Calculated properties

Q: What does LDA give for a neutral Se vacancy in triclinic Pb₇S₅Se₂ [P-1] (28-atom supercell, elemental reference states) (remark: doubtful: it includes the strain energy of another functional's geometry)?
A: The E_f is 2.42 eV.

Q: What does TM give for a neutral La vacancy (site 3 of 4) in La10Sn4O3 [I4/mmm] (34-atom cell, from the pure elements) (remark: doubtful: it includes the strain energy of another functional's geometry)?
A: The E_f is 2.93 eV.

Q: What does rev-vdW-DF2 give for neutral antisite Ga on the Sb sublattice (next to 1 Ga and 3 In) in monoclinic In₃Ga₃As₄Sb₂ [Pm] (24-atom supercell, elemental reference states) (remark: doubtful: it includes the strain energy of another functional's geometry)?
A: The E_f is 0.50 eV.

Q: What does r2SCAN+D3(BJ)-ATM give for a neutral Sb vacancy in tetragonal Pt₅SnSb [P4/mmm] (28-atom supercell, elemental reference states)?
A: The E_f is 3.10 eV.

Task: estimate the r2SCAN result for neutral antisite Mn on the Co sublattice (site 2 of 3) in orthorhombic MnCo₅Ga₆ [Immm] (24-atom supercell, elemental reference states) (remark: doubtful).
Answer: E_f 0.18 eV

Q: What does HSE06 give for neutral antisite Al on the Pb sublattice (site 2 of 2) in rhombohedral NaAlPb₂O₆ [R3] (40-atom supercell, elemental reference states) (remark: doubtful: it includes the strain energy of another functional's geometry)?
A: The E_f is -2.55 eV.

Q: What does r2SCAN give for the neutral K self-interstitial in trigonal KAgSiF₆ [P312] (27-atom supercell, elemental reference states)?
A: The E_f is -1.13 eV.

Q: What does vdW-DF2 give for neutral antisite N on the Ga sublattice in monoclinic Hf₄GaN₂ [P2₁/m] (28-atom supercell, elemental reference states) (remark: doubtful: it includes the strain energy of another functional's geometry)?
A: The E_f is -1.99 eV.

Task: estimate the LDA result for neutral antisite Zr on the Ge sublattice in hexagonal Zr₅Ge₃N [P6₃/mcm] (36-atom supercell, elemental reference states) (remark: doubtful: it includes the strain energy of another functional's geometry).
Answer: E_f 3.11 eV

Q: What does r2SCAN+rVV10 give for a neutral Zn vacancy in spinel ZnCo₂O₄ (28-atom supercell, elemental reference states) (remark: doubtful: it includes the strain energy of another functional's geometry)?
A: The E_f is 4.75 eV.

Q: What does r2SCAN give for a neutral As vacancy (site 4 of 4) in triclinic In₅AlAs₄Sb₂ [P1] (24-atom supercell, elemental reference states)?
A: The E_f is 3.00 eV.

Task: estimate the r2SCAN result for a neutral Ga vacancy in orthorhombic Sc₃GaO₆ [Cmc2₁] (40-atom supercell, elemental reference states).
Answer: E_f 8.68 eV

Q: What does PET-MAD-S 1.6 (machine-learned potential) give for a neutral Ga vacancy (8-fold site) in rhombohedral Ru₃PtGa₄ [R-3m] (32-atom supercell, elemental reference states)?
A: The E_f is 2.68 eV.

Task: estimate the AM05 result for a neutral Zr vacancy in orthorhombic ScAgZrSe₄ [Imma] (28-atom supercell, elemental reference states) (remark: doubtful: it includes the strain energy of another functional's geometry).
Answer: E_f 6.61 eV

Q: What does PET-OMat-S (machine-learned potential) give for the neutral In self-interstitial in cubic InCoSb [F-43m] (24-atom supercell, elemental reference states)?
A: The E_f is 2.65 eV.

Q: What does PBEsol give for a neutral Sb vacancy (7-fold site) in hexagonal La₃HfSb₅ [P6₃/mcm] (36-atom supercell, elemental reference states)?
A: The E_f is 2.27 eV.